First-principles data

1. O3Sc2 (C2/m), +2.4% [001]/[010] shear strain: PET-OMAD-S (machine-learned potential) strain energy per atom 1.450 meV per atom, shear stress component 1.640 GPa
2. PbS2Zn (P4/mmm), at the lattice parameters of PbZnSe2: r2SCAN mean nearest-neighbor separation 2.893 Å, mean distance between the sulfur site and the 6 closest atoms 2.906 Å
3. Au2Bi2CoCu (C2/m): LDA density of states N(E) averaged over approximately E_F ± 0.4 eV 0.710 states/eV per atom, maximum site-projected spin moment 0.994 μB
4. Bi3Hg3SeTe5 (Cm): LDA density of states N(E) averaged over approximately E_F ± 0.4 eV 0.344 states/eV per atom
5. Ag2Se3Si (Cc): HSE06 calculated density 5.421 g/cm3, mean nearest-neighbor separation 2.381 Å, cell parameter a 6.868 Å, cell parameter along the b axis 12.88 Å, c-axis length 6.674 Å, β angle of the conventional unit cell 93.64 °
6. Ni7ScZr (Cm): SevenNet-l3i5 (machine-learned potential) formation energy -0.45 eV atom⁻¹
7. KRhSe2 (R-3m), uniaxial [0001] strain of -1%: r2SCAN m_h* (harmonic average over directions) 1.228 m₀, strain energy per atom 0.493 meV per atom, applied uniaxial stress (σ > 0 for tension) -0.594 GPa
8. Cl2LiO4Sb3 (Amm2): r²SCAN+D4 m_h* (harmonic average over directions) 0.856 m₀